Computed values

* an O vacancy near the interface of monoclinic HfO2(001) on amorphous SiO2, 2.5 Å into the monoclinic HfO2 from interface 1, at a site bonded to 4 Hf: HSE (remark: one site in one model; a metastable level; this method missed its lab check) transition level above valence band of monoclinic HfO2 (+2/+1) 3.60 eV, transition level below conduction band of monoclinic HfO2 (+2/+1) 2.08 eV, transition level above valence band of amorphous SiO2 (+2/+1) 4.15 eV, transition level below conduction band of amorphous SiO2 (+2/+1) 3.32 eV, transition level above valence band of monoclinic HfO2 (+1/0) 3.46 eV, transition level below conduction band of monoclinic HfO2 (+1/0) 2.22 eV